Calculated properties

PtCl₂(CO)₂ + H₂O → PtH(OH)Cl₂(CO)₂ (gas phase, oxidative addition) was studied in r²SCAN-D4//ωB97X-D3(BJ) (remark: the same calculation in ωB97M-V missed its lab check on activation energies), where its enthalpic barrier at 298 K from infinitely separated reactants along the singlet reaction path equals 240.7 kJ/mol.

(ethylcyclopentadienyl)(pyrrolyl)ruthenium adsorbed on a full inhibitor layer of aniline (bound by aniline → C6H6N* + ½ H2; 1.9 per nm²) on bare Ru(0001) (1.57 nm² cell) was studied in rev-vdW-DF2//r²SCAN+rVV10 (remark: not checked against measurements; the inhibitors move aside, over an unknown barrier), where its molecular adsorption energy (negative if bound) equals -1.54 eV.